[HSE06] zinc-blende AlAs, Si at an interstitial site (Si_{i}) (remark: the guest may have taken a host atom's site): distance from the Si atom to its nearest neighbour, As (charge +4) = 2.37 Å, distance from the Si atom to its nearest neighbour, As (charge -2) = 2.29 Å